DFT results

crystal & symmetry & functional & energy separation between the spin-up and spin-down valence band maxima [eV] & opposite-spin conduction band edge above the CBM [eV] \\
\hline
CsPuBr5 & P-1 & r2SCAN+rVV10 & 0.25 & 1.14 \\
CuFe5O8 & F-43m & r2SCAN+U & 0.26 & 0.52 \\
C26H24CuF2N4O8 & P-1 & r2SCAN+rVV10 & 0.32 & 0.77 \\
MgMn6SiO12 & I4_1/acd & r2SCAN+U & 1.50 & 1.78 \\
Li2CoP4O12 & C2/c & r2SCAN+U & 0.54 & 1.12 \\
AgPuH2Cl8 & P-1 & r2SCAN+rVV10 & 0.03 & 1.79 \\
MnTi2O4 & I4_1/a & r2SCAN+U & 1.79 & 0.45 \\
C14H13ClCuN2O6 & P-1 & r2SCAN+rVV10 & 0.11 & 1.18 \\